Y3PtIn5(10-10) surface [P-62m], 19.2 Å film
functional: DFT (r2SCAN)
work function: 3.71 eV

LaAg2Zn2(100) surface [I4/mmm], 6.4 Å film
functional: DFT (LDA)
work function: 3.75 eV